First-principles data

rev-vdW-DF2//r2SCAN+rVV10 run on initially bare diamond(100), with symmetric dimers (2×1), after adsorbing 19.8 F per nm², reaction HF(g) → F(surface) + 1/2 H2(g), 1.01 nm² cell (remark: r2SCAN+rVV10 missed its lab check on metals; a rebuilt layer, which a real surface needn't reach; r2SCAN+rVV10's magnetism here may be an artefact; this coverage is unstable against its neighbours, or a lower structure was missed) finished: mean ΔE_rxn from zero up to this coverage = -0.23 eV
(RPA+rSE)@PBEsol//r2SCAN+rVV10 run on Si(100)(2×1)-Cl (one Cl atop each dimer atom) with 1.7 F per nm² substituted for Cl, reaction Cl(surface) + HF(g) → F(surface) + HCl(g), lateral cell area of 1.18 nm² (remark: r2SCAN+rVV10 missed its lab check on metals) finished: mean ΔE_rxn from zero up to this coverage = -0.24 eV
r2SCAN+rVV10 run on initially bare bixbyite Y2O3(111), after adsorbing 0.5 HCl per nm², reaction HCl(g) → HCl(surface, split or whole), 1.94 nm² cell (remark: not checked against measurements) finished: mean ΔE_rxn from zero up to this coverage = -3.53 eV
r2SCAN+rVV10 run on initially clean bixbyite In₂O₃(111) with 6.8 O atoms per nm² each replaced by 2 F, reaction O(surface) + F2(g) → 2 F(surface) + 1/2 O2(g), lateral cell area of 1.78 nm² (remark: not checked against measurements; a rebuilt layer, which a real surface needn't reach) finished: mean ΔE_rxn from zero up to this coverage = -4.85 eV
RPBE//r2SCAN+rVV10 run on bare Al(111) following sulfur adsorption, 1.2 × 10¹⁴ cm⁻² S added, reaction 1/2 S2(g) → S(surface), lateral cell area of 0.83 nm² (remark: r2SCAN+rVV10 missed its lab check) finished: mean ΔE_rxn from zero up to this coverage = -2.20 eV
r2SCAN+rVV10 run on initially bare Ni(111), after adsorbing 6.4 S per nm², reaction S(g) → S(surface), 0.62 nm² cell (remark: this method missed its lab check; its electronic state is in doubt) finished: mean ΔE_rxn from zero up to this coverage = -5.19 eV
RPBE//r2SCAN+rVV10 run on bare Pt(110) following chlorine adsorption, 4.6 × 10¹⁴ cm⁻² Cl added, reaction 1/2 Cl2(g) → Cl(surface), lateral cell area of 0.87 nm² (remark: r2SCAN+rVV10 missed its lab check; its electronic state is in doubt; r2SCAN+rVV10's magnetism here may be an artefact) finished: mean ΔE_rxn from zero up to this coverage = -1.56 eV, average reaction energy from 2.3 per nm² to this coverage = -1.54 eV
r2SCAN+rVV10 run on fluorinated wz-ZnO(0001) (5.6 μ-F/nm²) + 1.8 adsorbed HF/nm², reaction HF(g) → HF(surface, split or whole), lateral cell area of 1.08 nm² (remark: not checked against measurements; a rebuilt layer, which a real surface needn't reach; the polar slab has an unscreened field) finished: mean ΔE_rxn from zero up to this coverage = -1.69 eV, average reaction energy from 0.9 per nm² to this coverage = -1.56 eV